We ran GGA-PBEsol on Ti₅P₃ (titanium phosphide) [P6₃/mcm] and found that its bulk elastic modulus is 165 GPa.
When a (121) slab of Mg₄₀CdZn₇N₃₂ (magnesium cadmium zinc nitride) [Imm2] is calculated with r²SCAN (remark: may be polar), the surface energy is 1.5 J/m^2.